First-principles data

Within r2SCAN+rVV10, an unsupported (-111) nanosheet comprising 5 cationic layers of m-HfO₂ (P21/c) (with 4 H2O taken up on each face per 44 Å² cell) (remark: the same calculation in HSE06 missed its lab check; some molecules are loosely bound and turn easily; sensitive to the arrangement of H; the k-mesh can miss a band edge) is found to have an E_vac − E_VBM(bulk) on the side with the higher vacuum level of 5.48 eV and a depth of the bulk valence band maximum below the lower of the two surface vacuum levels of 5.42 eV.
Within one-shot HSE06 on r2SCAN+rVV10 orbitals and geometries, an unsupported (-111) nanosheet comprising 5 cationic layers of m-Hf₀.₅Zr₀.₅O₂ (P21/c) (Hf and Zr in alternate planes, with 1 HF taken up on each face per 44 Å² cell) (remark: not checked against measurements; sensitive to the arrangement of H; the k-mesh can miss a band edge) is found to have a higher of the two faces' vacuum levels minus the valence band edge energy of 7.64 eV, an IP (surface with the lower vacuum level) of 7.56 eV, an EA (higher-vacuum-level surface) of 2.02 eV, an EA (lower-vacuum-level face) of 1.94 eV and a calculated E_g (counting any surface states) of 5.61 eV.
an isolated slab with 6 metal-atom layers built from bulk ferroelectric Pca21 ZrO₂ in the (110) orientation (polar axis c, bare) was studied in r2SCAN+rVV10 (remark: not checked against measurements; the k-mesh can miss a band edge), where its ionisation potential averaged over the two faces equals 5.86 eV, its E_vac − E_CBM averaged over both faces equals 1.85 eV and its calculated E_g (counting any surface states) equals 4.00 eV.
Within one-shot HSE06 on r2SCAN+rVV10 orbitals and geometries, a free-standing (0001) film of 8 cation layers cut from α (corundum, R-3c) Al2O3 (indexed on a 4.8 × 4.8 × 13.0 Å cell, bare) (remark: not checked against measurements; the k-mesh can miss a band edge) is found to have an ionisation potential averaged over the two faces of 7.49 eV, an E_vac − E_CBM averaged over both faces of 1.19 eV and a calculated E_g (counting any surface states) of 6.30 eV.
the 6-cation-layer rutile (P42/mnm) TiO₂(100) slab in vacuum (bare) was studied in one-shot HSE06 on r2SCAN+rVV10 orbitals and geometries (remark: not checked against measurements; the k-mesh can miss a band edge), where its ionisation potential averaged over the two faces equals 8.58 eV.
the 2-cation-layer rutile (P42/mnm) SnO₂(100) slab in vacuum (bare) was studied in one-shot HSE06 on r2SCAN+rVV10 orbitals and geometries (remark: not checked against measurements; the k-mesh can miss a band edge), where its ionisation potential averaged over the two faces equals 9.18 eV.
a free-standing (0001) film of 3 cation layers cut from wurtzite (P63mc) AlN (bare, faces named by its polarization as cut) was studied in r2SCAN+rVV10 (remark: not checked against measurements; the film left that phase as it relaxed, and what it became depends on the search; the k-mesh can miss a band edge), where its surface ionization energy at the positive end of the polarization equals 5.86 eV, its ionisation energy at the polarisation's negative face equals 5.86 eV, its P+ surface electron affinity equals 1.37 eV, its EA (negative polar face) equals 1.37 eV and its calculated E_g (counting any surface states) equals 4.49 eV.
Within one-shot HSE06 on r2SCAN+rVV10 orbitals and geometries, a β-Ga₂O₃(-201) slab in vacuum (6 cation layers, bulk space group C2/m) (indexed on a 12.2 × 3.0 × 5.8 Å cell, 2×1 cell, with 2 × (O replaced by 2 F) on each face per 45 Å² cell) (remark: not checked against measurements; the k-mesh can miss a band edge) is found to have an ionisation potential averaged over the two faces of 9.38 eV, an E_vac − E_CBM averaged over both faces of 4.98 eV and a calculated E_g (counting any surface states) of 4.41 eV.
Within r2SCAN+rVV10, a free-standing wurtzite (P6_3mc) ZnO(0001) slab with 6 cation layers (2×2 cell, with 2 × (Cl⁻ added on the positive face and H⁺ added on the negative face) per 36 Å² cell) (remark: the same calculation in HSE06 missed its lab check; sensitive to the arrangement of H; the k-mesh can miss a band edge) is found to have an ionization energy from the bulk VBM at the positive polar surface of 7.28 eV and an ionization energy from the bulk VBM at the negative polar surface of 4.85 eV.